First-principles data

Within DFT (r2SCAN), Ag5Li4 (I4/mmm) is found to have a formation energy of -0.04 eV/atom. AsSc$_4$Se$_3$Te (P1) (P1 order) was studied in DFT (PBEsol), where its formation energy equals -1.50 eV/atom. Nb$_3$Pt$_8$V (Immm) was studied in AM05 (remark: doubtful: it includes the strain energy of another functional's geometry), where its formation energy equals -0.60 eV/atom. Within DFT (r2SCAN), Hf$_5$P$_4$ (I4/m) is found to have a formation energy of -1.08 eV/atom. GaS$_4$Sb$_3$Te$_2$ (Cm) was studied in DFT (r2SCAN), where its formation energy equals -0.18 eV/atom. Within DFT (r2SCAN), GeO$_3$Sn (Cmcm) is found to have a formation energy of -1.49 eV/atom. Within DFT (PBEsol), BNiTi (P$\bar{3}$m1) is found to have a formation energy of -0.49 eV/atom. Within BEEF-vdW, Zr8W (I4/mmm) (remark: doubtful: it includes the strain energy of another functional's geometry) is found to have a formation energy of 0.10 eV/atom. Within PET-OMat-S (machine-learned potential), MgPb$_4$S$_2$Se$_3$ (R$\bar{3}$m) is found to have a formation energy of -0.67 eV/atom. Within hybrid DFT (HSE06), Pb2CdS3 (I4/mmm) is found to have a formation energy of -0.58 eV/atom. Within PET-OMAD-S (machine-learned potential), Cd2Sn2STe3 (Pmmm) is found to have a formation energy of -0.32 eV/atom. Ga3Al5PAs7 (R3m) was studied in MACE-MPA-0 (machine-learned potential), where its formation energy equals -0.45 eV/atom.